a parallel bilayer of PtSe2 on HfSe2 in AbC BcA stacking, sites lettered from the bottom, anions in capitals, strained to a common lattice
functional: r²SCAN+rVV10
remark: not checked against measurements
ΔE_stack vs. AbC AbC: 18.61 meV per unit cell
interlayer distance between facing atomic planes: 3.201 Å
change in electrostatic potential from the bottom vacuum to the top vacuum: -33.3 mV
rigid-layer shear mode frequency: 11.0 cm⁻¹
interlayer breathing frequency ω_LB in the rigid-layer model: 25.6 cm⁻¹
electron transfer between the layers (positive when the upper layer gains electrons): 1.30 ×10¹² cm⁻²